Calculated properties

hexagonal YNbInC [P6_3mc], at the lattice parameters of ScNbInC by GGA-PBE -> average nearest-neighbour interatomic distance 2.423 Å, ⟨d⟩ from the Y site to its 3 NNs 2.387 Å
Mo5Si3 [I4/mcm], on the lattice of Ta5Si3 by GGA-PBE -> average nearest-neighbour interatomic distance 2.568 Å, average first-shell bond length around the Mo site 2.866 Å
Al2Mo [Fm-3m], on the lattice of Al2Cu by GGA-PBEsol -> average nearest-neighbour interatomic distance 2.485 Å, ⟨d⟩ from the Mo site to its 8 NNs 2.485 Å
trigonal Cs2ZrWCl6 [P-3m1], at the lattice parameters of Cs2TiWCl6 by GGA-PBE -> average nearest-neighbour interatomic distance 2.746 Å, ⟨d⟩ from the Zr site to its 8 NNs 2.629 Å
VSnS4, sheet, at the lattice parameters of NbSnS4 by GGA-PBEsol -> average nearest-neighbour interatomic distance 2.412 Å, vertical distance between the top and bottom atoms 2.770 Å, ⟨d⟩ from the V site to its 6 NNs 2.388 Å
tetragonal Mn2FeNi [P4mm], under uniaxial strain of +4.5% in the [100] direction, other dimensions fixed by GGA-PBEsol (remark: doubtful) -> average nearest-neighbour interatomic distance 2.449 Å, minimum first-shell distance around Fe 2.449 Å, maximum distance from Fe to its first-shell neighbors 2.559 Å
InP, under uniaxial strain of -1.5% in the [110] direction, other dimensions fixed by GGA-PBEsol -> average nearest-neighbour interatomic distance 2.529 Å, minimum first-shell distance around In 2.529 Å, maximum distance from In to its first-shell neighbors 2.537 Å
orthorhombic Hg4GaVO8 [F222], under +5.4% shear between [001] and [010] by PBE+D3(BJ) -> average nearest-neighbour interatomic distance 1.887 Å, minimum first-shell distance around O 1.720 Å, maximum distance from O to its first-shell neighbors 2.075 Å
W2MoO9 [Cmmm], +2% biaxial strain in the (010) plane, other dimensions held by GGA-PBE -> average nearest-neighbour interatomic distance 1.934 Å, minimum first-shell distance around W 1.924 Å, maximum distance from W to its first-shell neighbors 1.953 Å
tetragonal Ta5As4 [I4/m], at the lattice parameters of Mo5As4 by GGA-PBE -> average nearest-neighbour interatomic distance 2.607 Å, average first-shell bond length around the Ta site 2.725 Å
Sc2Te3, sheet by GGA-PBEsol -> average nearest-neighbour interatomic distance 2.850 Å, vertical distance between the top and bottom atoms 6.832 Å, lattice parameter a 4.075 Å, ⟨d⟩ from the Sc site to its 6 NNs 2.911 Å
orthorhombic Sr2Mn2O5 [Pbam], (010)-plane biaxial strain: +1.5%, cell clamped out of plane by r2SCAN meta-GGA (remark: not the ground state) -> average nearest-neighbour interatomic distance 2.074 Å, minimum first-shell distance around O 1.896 Å, maximum distance from O to its first-shell neighbors 2.035 Å
rhombohedral BiSb3Se3Te3 [R3m], (001)-plane biaxial strain: +2.4%, cell clamped out of plane by PBE+D3(BJ) -> average nearest-neighbour interatomic distance 2.980 Å, minimum first-shell distance around Sb 2.870 Å, maximum distance from Sb to its first-shell neighbors 3.199 Å
rhombohedral TiCrCSi [R3m], under uniaxial strain of -4.5% in the [0001] direction, other dimensions fixed by r2SCAN meta-GGA -> average nearest-neighbour interatomic distance 2.118 Å, minimum first-shell distance around Si 2.473 Å, maximum distance from Si to its first-shell neighbors 2.961 Å
rhombohedral Ti2Si3C5 [R3m], (0001)-plane biaxial strain: +2.4%, cell clamped out of plane by r2SCAN meta-GGA -> average nearest-neighbour interatomic distance 1.944 Å, minimum first-shell distance around C 1.871 Å, maximum distance from C to its first-shell neighbors 2.107 Å
orthorhombic Cu3NbTe2S2 [Cmm2], at the lattice parameters of Cu3NbSe2S2 by r2SCAN meta-GGA -> average nearest-neighbour interatomic distance 2.366 Å, ⟨d⟩ from the Te site to its 4 NNs 2.589 Å
hexagonal BaPt5 [P6/mmm], (0001)-plane biaxial strain: -1.5%, cell clamped out of plane by r2SCAN meta-GGA -> average nearest-neighbour interatomic distance 2.761 Å, minimum first-shell distance around Pt 2.678 Å, maximum distance from Pt to its first-shell neighbors 2.750 Å
orthorhombic WMo2VS8 [Imm2], under +1.5% shear between [001] and [010] by r2SCAN+D3(BJ) -> average nearest-neighbour interatomic distance 2.378 Å, minimum first-shell distance around W 2.376 Å, maximum distance from W to its first-shell neighbors 2.395 Å
tetragonal NiCu5 [P4/mmm], under uniaxial strain of +1% in the [100] direction, other dimensions fixed by GGA-PBEsol -> average nearest-neighbour interatomic distance 2.495 Å, minimum first-shell distance around Ni 2.479 Å, maximum distance from Ni to its first-shell neighbors 2.535 Å
NaTaN2 [R-3m], on the lattice of CuTaN2 by r2SCAN meta-GGA -> average nearest-neighbour interatomic distance 1.974 Å, ⟨d⟩ from the Na site to its 2 NNs 1.948 Å
α-NiS [P6_3/mmc], under +2.4% shear between [11-20] and [1-100] by GGA-PBE -> average nearest-neighbour interatomic distance 2.359 Å, minimum first-shell distance around S 2.359 Å, maximum distance from S to its first-shell neighbors 2.397 Å
monoclinic VPtTe4 [P2/m], (100)-plane biaxial strain: +3%, cell clamped out of plane by PBE+D3(BJ) -> average nearest-neighbour interatomic distance 2.722 Å, minimum first-shell distance around Te 2.699 Å, maximum distance from Te to its first-shell neighbors 2.756 Å
tetragonal ordered Hf0.5Zr0.5GeO4 [I-4], (001)-plane biaxial strain: +1.5%, cell clamped out of plane by GGA-PBEsol -> average nearest-neighbour interatomic distance 1.856 Å, minimum first-shell distance around Hf 2.152 Å, maximum distance from Hf to its first-shell neighbors 2.261 Å
orthorhombic ordered Ga2Sn0.5Si0.5O5 [Amm2], at the lattice parameters of Al4SnSiO10 by GGA-PBEsol -> average nearest-neighbour interatomic distance 1.824 Å, average first-shell bond length around the Ga site 1.917 Å